DFT results

r²SCAN+rVV10 gives rhombohedral As3Te4 (space group R-3m) an energy of formation of 0.1 eV per atom.
r2SCAN gives monoclinic K2Ni2C12O12·2H2O (space group P2_1/c) an energy of formation of -1.0 eV per atom.
r2SCAN predicts that hexagonal Zr5Bi (space group P-62m) has an energy of formation of -0.1 eV per atom.
r2SCAN predicts that tetragonal MgHg2CdSe4 (space group I-42m) has an energy of formation of -0.7 eV per atom.
r2SCAN gives diamond-cubic Ge (no spin) an energy of formation of 0.0 eV per atom.
r2SCAN gives orthorhombic CsSm2CuSe4 (space group Cmcm) an energy of formation of -1.8 eV per atom.
r²SCAN+rVV10 gives tetragonal Nd4GeSe3 (space group I4/mmm) an energy of formation of -1.9 eV per atom.
r2SCAN gives orthorhombic Y2CoIn6 (space group Cmmm) an energy of formation of -0.3 eV per atom.
r²SCANh predicts that Bi11Sc12TaO48 (space group C2) has an energy of formation of -2.2 eV per atom.
r2SCAN predicts that cubic MgHfF6 (space group Fm-3m) has an energy of formation of -4.0 eV per atom.
r2SCAN gives hexagonal Sc2SbP (space group P6_3/mmc) an energy of formation of -1.4 eV per atom.
r2SCAN gives triclinic Li6Cu8ZnMo12O48 (space group P1) an energy of formation of -1.9 eV per atom.
LDA gives tetragonal V3B2 (space group P4/mbm) an energy of formation of -0.8 eV per atom. Experimentally, it has a formation enthalpy of -303.76 kJ/mol (298 K).
HSE06+D3 gives triclinic Al(CH4ON2)(CH4PO3N2)(CH5PO3N2)2(OH)2 (space group P1) an energy of formation of -1.0 eV per atom.
r²SCAN+rVV10 predicts that orthorhombic Ba3AlAs3 (space group Cmce) has an energy of formation of -1.3 eV per atom.
r2SCAN gives Sr4Bi6O19 (space group I23) an energy of formation of -1.6 eV per atom.